Simulation summary

At the HSE06 level, Cs₃RbOCl₂ (Immm) shows a calculated energy band gap of 1.73 eV. At the HSEsol level, AuCuZn₂ (Pmmn) ((001)-plane biaxial strain: -2.4%) shows a calculated energy band gap of 0.00 eV. At the SCAN+rVV10 level, In₂Al₃AsP₄ (R3m) ((0001)-plane biaxial strain: +0.8%) shows a calculated energy band gap of 1.16 eV. At the optB88-vdW level, Pd6AuCu2Sn3 (Pmmm) shows a calculated energy band gap of 0.00 eV. According to PBEsol+D3(BJ), SrCdS₂O₈ (R-3) (at the lattice parameters of SrMgS₂O₈) has a calculated energy band gap of 4.78 eV. According to HSE06, TiTa₆Nb₂ (P-3m1) has a calculated energy band gap of 0.00 eV. According to GW (G0W0 from PBE), InF3 (R-3c) (-3% biaxial strain in the (0001) plane) has a calculated energy band gap of 7.37 eV. In the lab, unstrained InF3 (R-3c) shows a band gap of 8.2 eV. According to rMS-RPBEl, C₆H₈Cl₂N₂Ni (P2/c) has a calculated energy band gap of 1.12 eV. At the HISS level, Zn₃MnO₄ (Pmmm) shows a calculated energy band gap of 2.46 eV. According to HSEsol, HfV2N3 (P21/m) has a calculated energy band gap of 0.00 eV. At the LDA level, F (R-3m) (under an applied pressure of 4 GPa) shows a calculated energy band gap of 2.19 eV. At the HSE06 level, ZrCoNi (Cmcm) shows a calculated energy band gap of 0.00 eV.